crystal, symmetry, case, method, result
Cu2MgSiSe2S2, C2, -, r²SCAN, nearest neighbours (Si–S) 2.16 Å; nearest neighbours (Cu–S) 2.28 Å; nearest neighbours (Si–Se) 2.29 Å; nearest neighbours (Mg–S) 2.47 Å
rhombohedral CaAl2O7B2, R-3c, "F_O, position 6a, x/a = 0, y/b = 0, z/c = 0.25", r²SCAN with HSE06 band edges, zero phonon line (hole capture at charge -1) 4.93 eV; relaxation energy (hole capture at charge -1) 1.77 eV; mean phonon energy (hole capture at charge -1) 69 meV; lower bound on the Huang Rhys factor (hole capture at charge -1) 25.6; classical barrier to nonradiative capture (hole capture at charge -1) 1.42 eV; emission peak if radiative (hole capture at charge -1) 3.16 eV